Computed values

Within DFT-r2SCAN, an O atom (bonded to 1 In, 1 Ga and 1 Zn; 2.60 Å from the defect) at an O vacancy holding one H (charge -1; as H on metal; the missing O was bonded to 1 In, 1 Ga and 2 Zn; nearest metals Ga at 1.2 Å, Ga at 1.7 Å, Ga at 2.8 Å, Zn at 3.0 Å and In at 3.3 Å) in amorphous InGaZnO4 generated with a cooling rate of 3 K/ps (remark: not checked against measurements; a learned potential made the glass; it may ionize in a larger cell; metals trap two of the electrons, and in HSE06 such forms are almost never as stable as charge +1; without the cell's charged background, about 0.2 eV higher per unit of positive charge; with the core hole its sign may differ) is found to have an O 1s binding energy shift without final-state effects, relative to the O average in the defect-free film of -0.26 eV and an O 1s BE shift (initial state only, same atom, defective minus pristine) of 0.01 eV.